Simulation summary

Crystal, Symmetry, Case, Theory, Result
Fe7Ga4Al4, P-43m, "double counting: fixed, bands: pbesol, kelvin: 600", "PBEsol+DMFT at 600 K with a fixed double counting, paramagnetic", paramagnetic DMFT band gap 0.0 eV; m*/m_DFT from DMFT 1.85; γ_DMFT per f.u. 89.6 mJ/(mol K²); largest long-lived local moment of the paramagnet along a single axis from dynamical mean-field theory 0.99 μ_B; largest DMFT instantaneous local moment m_inst along the spin quantisation axis 1.89 μ_B
TiLi3N2, "Ia-3, no. 206", "double counting: following, bands: r2scan, kelvin: 600", "r²SCAN+DMFT at 600 K, paramagnetic", paramagnetic DMFT band gap 0.0 eV; m*/m_DFT from DMFT 1.20; γ_DMFT per f.u. 5.3 mJ/(mol K²); largest long-lived local moment of the paramagnet along a single axis from dynamical mean-field theory 0.10 μ_B; largest DMFT instantaneous local moment m_inst along the spin quantisation axis 1.42 μ_B
MnTi12Sc3C16, "Im-3m, no. 229", "double counting: fixed, bands: pbesol, kelvin: 600", "PBEsol+DMFT at 600 K with a fixed double counting, paramagnetic", paramagnetic DMFT band gap 0.0 eV; largest long-lived local moment of the paramagnet along a single axis from dynamical mean-field theory 2.08 μ_B; largest DMFT instantaneous local moment m_inst along the spin quantisation axis 2.64 μ_B
MnZr4, "I4/m, no. 87", "double counting: fixed, bands: r2scan, kelvin: 600", "r²SCAN+DMFT at 600 K with a fixed double counting, paramagnetic", paramagnetic DMFT band gap 0.0 eV; m*/m_DFT from DMFT 1.12; γ_DMFT per f.u. 18.2 mJ/(mol K²); largest long-lived local moment of the paramagnet along a single axis from dynamical mean-field theory 0.43 μ_B; largest DMFT instantaneous local moment m_inst along the spin quantisation axis 1.90 μ_B